Crystal, Case, Method, Remark, Result
uncoated MgO(100) substrate, "ordered monolayer of the carboxylic acid C13H26O2 (R-COOH → RCOO* + H*, R = dodecyl, H* on a surface anion), 3.25 molecules per nm², 2 per cell", rev-vdW-DF2, this kind of calculation missed its lab check; such tilts were far too large, mean tilt angle θ of the tails relative to the surface normal 55.5 deg
"hydroxylated α-cristobalite SiO₂(101) (single silanols, 4.9 OH/nm²)", "reaction O-SiI3* + NH3 → O-SiI2(NH2)* + HI (co-reactant's ligand exchange; following O-H* + SiI4 → O-SiI3* + HI; the grafted Si is bonded to one O of the surface), 1.63 nm² cell", HSE06-D3(BJ)//r²SCAN+rVV10, not checked against measurements, "ΔE_ads of the pre-reaction complex (negative when bound) -0.74 eV; energy of reaction ΔE_r (reactants and products both separated) 0.04 eV; final-state energy with the by-product desorbed, referenced to the isolated reactants (best site found) -0.04 eV; energy change on going from infinitely separated reactants to surface-bound products, before any desorb -0.47 eV; volatile by-product desorption energy 0.51 eV"